Simulation summary

Calculations on the fifth transition state in the aqueous cleavage of the Si-O bond of SiF3-OSi(NH2)3 (a cluster model of silicon oxynitride) by water (helped by H3PO4) (3 further explicit waters, etchant at 1 mol/L, associative path; at this point: H transfer) with B3LYP-D4/C-PCM yield a Si–O distance to the leaving group of 1.930 Å and an abs(ν_imag) of 471 cm-1.
With r2SCAN, we obtain for the fcc Cu Σ13 (320)[001] symmetric tilt grain boundary containing S (most energetically favourable site, 1 impurity atom per 0.69 nm²) a smallest S-Cu spacing around the S solute of 2.23 Å, a Bader charge of the S solute of -0.80 e and a volume of the Voronoi polyhedron around the S solute of 11.1 Å³.